* orthorhombic Ga3PAs2(010) surface (space group Imm2), 11.8 Å thick: r2SCAN theoretical band gap 1.25 eV
* chalcopyrite silver aluminum telluride, Hg(Ag), 12.5% Hg doping: PBE (remark: doubtful) theoretical widest gap near the Fermi level 0.680 eV [measured: undoped AgAlTe2 (chalcopyrite, I-42d): band gap = 2.27 eV (300 K)]
* α-quartz GeO2 (space group P3221), (0001) surface, 11.4 Å film: PBE (remark: doubtful: it includes the strain energy of another functional's geometry) surface energy 0.63 J/m²
* hexagonal PdCo(11-20) surface (space group P-6m2), 4.0 Å thick: MACE-MPA-0 (machine-learned potential) surface energy 1.74 J/m²